DD-RSH-CAM predicts that interstitial C in wurtzite InN (P63mc) has a distance from the C atom to its nearest neighbour, N (charge +4) of 1.22 Å.